Computed values

Compound & System & Functional & Remark & Mean ICOHP of the intact back bonds to In before the modification (surface O bonded to 1 H of the added atoms) [eV] & Mean ICOHP of the intact back bonds to In after the modification (surface O bonded to 1 H of the added atoms) [eV] \\
\hline
HF/hydroxylated In₂O₃(111) (bixbyite, 1.1 HF per nm² adsorbed on a surface with 3.4 bridging OH per nm²) & cell area 1.78 nm² & r2SCAN+rVV10 & a rebuilt layer, which a real surface needn't reach; from a provisional projection & -3.93 & -2.90 \\